Simulation summary

Mn3NF12 (space group Im-3m) | r2SCAN | net magnetization: 0.75 Bohr magnetons per atom
Co₂NiCu₂ (space group Imm2), under biaxial strain of +0.5% in the (010) plane | PBEsol | net magnetization: 0.76 Bohr magnetons per atom